| formula | system | method | remark | quadrupole coupling C_Q of ¹⁷O [MHz] |
|---|---|---|---|---|
| amorphous InGaZnO4 of low density (4.75 g/cm³) | O atom (bonded to 2 Ga and 1 Zn; 2.94 Å from the defect) at an O vacancy holding two H (charge 0; as two H on metals; the missing O was bonded to 1 In, 1 Ga and 1 Zn; nearest metals Ga at 2.0 Å, Zn at 2.2 Å, In at 2.2 Å, Ga at 3.0 Å and Zn at 3.7 Å) | HSE06 on r²SCAN geometries | such values missed their lab check; a learned potential made the glass | 5.30 |